Computed values

| compound | space group | system | theory | surface energy [J/m2] |
|---|---|---|---|---|
| BeB9O13(OH)3 | #1 | (1 0 1) facet | r2SCAN | 0.48 |
| K5Hg3Sn2Bi | #36 | (0 0 1) facet | r2SCAN+rVV10 | 0.22 |
| Mn2MoF7 | C2 | (111) surface | r2SCAN | 0.59 |
| pyrite cobalt disulfide | - | (2 1 0) facet | r2SCAN+rVV10 | 1.11 |
| potassium ferrite (KFeO2) | #122 | (1 0 2) facet | r2SCAN | 1.06 |
| MoMn2C | #63 | (0 2 3) facet, NSP calculation | PBEsol | 3.18 |
| MoFe3Al6Si2 | #129 | (0 0 1) facet | PBEsol | 1.68 |
| CaIn | #221 | (2 1 1) facet | r2SCAN | 0.74 |
| BiCu3Fe4O12 | #204 | (1 1 1) facet | r2SCAN | 1.20 |
| Na2MgSc2Te5 | #156 | (0001) facet | r2SCAN+rVV10 | 0.51 |
| Cr2Nb8O7 | #139 | (0 0 1) facet, NSP calculation | r2SCAN | 1.31 |
| TaNb4Fe4P4 | #87 | (1 1 0) facet | r2SCAN | 2.14 |
| FeCoB | #69 | (0 1 1) facet | PBEsol | 3.14 |
| Cs3SI | #62 | (0 0 1) facet | r2SCAN | 0.14 |
| CuRhS2 | #156 | (01-12) facet | r2SCAN | 0.66 |
| Nb3Mn3ZnSi2 | #62 | (1 2 0) facet | r2SCAN | 2.15 |